First-principles data

Calculations on Ta2NbN3 (P3, no. 143) with RPBE yield a density of states within about 0.4 eV of the Fermi level of 0.111 states/eV per atom.